Calculated properties

| formula | symmetry | functional | remark | highest zone-center phonon frequency [cm-1] |
|---|---|---|---|---|
| MgCaAuAg | F-43m | PET-OMat-S (machine-learned potential) | without LO-TO splitting | 208 |